DFT results

Task: estimate the r²SCAN+rVV10 result for NO on the (101) surface of α-cristobalite SiO2 carrying 4.9 F atoms per nm² (0.61 intact molecules per nm²).
Answer: slab deformation energy 0.01 eV, deformation energy of the adsorbate 0.00 eV, adsorbate-surface interaction energy E_int at the adsorbed geometry -0.19 eV, adsorption energy contribution from nonlocal vdW correlation -0.09 eV, change in vibrational zero-point energy (ZPE) due to adsorption 0.02 eV and top harmonic vibrational wavenumber of the adsorbate 1964 cm-1

Task: estimate the r²SCAN+rVV10 result for trisilylamine adsorbed on hydroxylated β-Ga2O3(010), with 5.8 terminal OH and 5.8 bridging OH per nm² (coverage 0.73 per nm², intact).
Answer: slab deformation energy 0.04 eV, deformation energy of the adsorbate 0.08 eV, adsorbate-surface interaction energy E_int at the adsorbed geometry -0.90 eV and adsorption energy contribution from nonlocal vdW correlation -0.46 eV

Task: estimate the r²SCAN+rVV10 result for PH3 adsorbed on a free monolayer of MoSe2 (coverage 0.66 per nm², intact).
Answer: slab deformation energy 0.00 eV, deformation energy of the adsorbate 0.00 eV, adsorbate-surface interaction energy E_int at the adsorbed geometry -0.18 eV, adsorption energy contribution from nonlocal vdW correlation -0.12 eV, change in vibrational zero-point energy (ZPE) due to adsorption 0.02 eV and top harmonic vibrational wavenumber of the adsorbate 2401 cm-1

Task: estimate the r²SCAN+rVV10 result for HfCp(NMe2)3 adsorbed on hydroxylated monoclinic ZrO2(-111), with 4.5 bridging OH per nm² (0.75 intact molecules per nm²) (remark: partly dissociated, with a bond stretched by over 18%; at best metastable, as a reacted form is lower in r2SCAN+rVV10; a bond of the surface opens).
Answer: slab deformation energy 1.22 eV, deformation energy of the adsorbate 3.79 eV, adsorbate-surface interaction energy E_int at the adsorbed geometry -6.79 eV and adsorption energy contribution from nonlocal vdW correlation -1.06 eV